First-principles data

crystal & space group & system & functional & remark & result \\
\hline
stannite-type HgCu$_{2}$GeS$_{4}$ & - & (100) face, 13.6 Å thin film & hybrid DFT (HSE06) & doubtful & work function φ 6.31 eV \\
cubic AuYCaGe & F$\bar{4}$3m, #216 & Al-on-Ge substitution, 1/8 substitution & PET-OMat-S (machine-learned potential) & - & ΔE$_{sub}$ 0.69 eV \\
Ag4TeSeS4 & Cm, No. 8 & - & DFT (PBEsol) & - & calculated E$_{g}$ 0.00 eV \\
monoclinic Al$_{3}$Ti & C2/m, #12 & Nb-on-Ti substitution, 1/9 substitution & DFT (r2SCAN) & - & ΔE$_{sub}$ 0.15 eV \\
triclinic F$_{4}$InSc & P-1 & - & hybrid DFT (HSE06) & - & length of lattice vector a 5.323 Å; b lattice parameter 5.822 Å; length of lattice vector c 7.336 Å \\
SrFe2PAs & I4mm & Ga substituting for As, 1 in 5 & DFT (LDA) & - & mean density of states in a window of roughly ±0.4 eV centred on E$_{F}$ 0.733 states/eV per atom \\
Heusler Co$_{2}$MnSi & Fm$\bar{3}$m, #225 & Na-on-Si substitution, 1/8 substitution & PET-OMat-S (machine-learned potential) & - & ΔE$_{sub}$ 4.10 eV \\
tetragonal RuNiBaGe$_{2}$ & I$\bar{4}$m2, #119 & (100) face, 8.1 Å thin film & DFT (r2SCAN) & - & work function φ 3.45 eV \\
hexagonal GaTe & P6$_{3}$/mmc, #194 & Ir-on-Te substitution, 1/16 substitution & rVV10 & - & ΔE$_{sub}$ 2.59 eV \\
tetragonal Pd$_{14}$FeNb & P4/mmm, #123 & Co-on-Pd substitution (site 4 of 5), 1/28 substitution & BEEF-vdW & - & mean density of states in a window of roughly ±0.4 eV centred on E$_{F}$ 0.965 states/eV per atom; degree of spin polarisation around E$_{F}$ -17.18 %; total spin moment m$_{s}$ of the cell 10.4 μ_B; maximum local spin moment 3.194 μ_B \\
HfRuCoAl & F-43m & Zn substituting for Al, 1 in 8 & r2SCAN+SOC & - & ΔE$_{sub}$ 1.52 eV \\
trigonal Sn$_{2}$PtSc$_{6}$ & P31m, #157 & neutral Sc vacancy (13-fold site), calculated in a cell of 27 atoms & r2SCAN-L & - & mean density of states in a window of roughly ±0.4 eV centred on E$_{F}$ 1.166 states/eV per atom \\
monoclinic Al$_{2}$Cu$_{4}$Ni & Cm, #8 & (010) face, 8.9 Å thin film & DFT (PBEsol) & - & work function φ 4.62 eV \\
tetragonal MgSrBa$_{2}$ & P4/mmm, #123 & (110) face, 18.3 Å thin film & r2SCAN+SOC & - & calculated E$_{g}$ 0.00 eV \\
tetragonal AlPdMg$_{4}$ & I422, #97 & (100) face, 6.7 Å thin film & DFT (r2SCAN) & - & work function φ 3.30 eV \\
tetragonal YB$_{4}$ & P4/mbm, #127 & (101) face, 5.2 Å thin film & HSE12s & - & mean density of states in a window of roughly ±0.2 eV centred on E$_{F}$ 0.260 states/eV per atom \\
orthorhombic CdCu$_{2}$SiS$_{2}$Te$_{2}$ & Fmm2, #42 & - & DFT (r2SCAN) & - & E$_{form}$ -0.39 eV per atom \\
HfTaCN & P3m1 & - & DFT (PBEsol) & - & mean atomic volume 11.2 A^3/atom \\
trigonal KCs$_{2}$I$_{3}$ & P$\bar{3}$m1, #164 & (10$\bar{1}$0) face, 13.6 Å thin film & hybrid DFT (HSE06) & - & EA 2.01 eV \\
Mg2Cd2Se3Te & Cm & neutral Se vacancy (next to 3 Cd and 1 Mg), 32-atom cell & B3LYP & - & calculated largest energy gap near the Fermi level 2.377 eV; calculated energy of the lowest unoccupied state relative to the highest occupied state 2.377 eV \\
monoclinic Sr$_{5}$BaO$_{6}$ & C2/m, #12 & (010) face, 11.0 Å thin film & SG4 & doubtful: it includes the strain energy of another functional's geometry & γ$_{surf}$ 1.19 J/m2 \\
trigonal HgB$_{2}$C$_{8}$N$_{8}$ & P$\bar{3}$m1, #164 & neutral B vacancy, calculated in a cell of 38 atoms & HSE06+D3(BJ) & - & calculated largest energy gap near the Fermi level 2.302 eV; total spin moment m$_{s}$ of the cell 1 μ_B; maximum local spin moment 0.622 μ_B \\
CoFe$_{3}$Ta$_{2}$ & - & slab cut parallel to the (10$\bar{1}$0) plane, ca. 12 Å thick, in the ordered crystal's own setting, outermost Fe sites occupied by Mn & HSE03 & - & net spin moment 1.48 μ_B/atom \\
Ga2Al3P4Sb & Imm2 & As substituting for P (site 3 of 4), 1 in 12 & DD-r2SCANH+SOC & - & calculated largest energy gap near the Fermi level 1.493 eV; calculated energy of the lowest unoccupied state relative to the highest occupied state 1.493 eV \\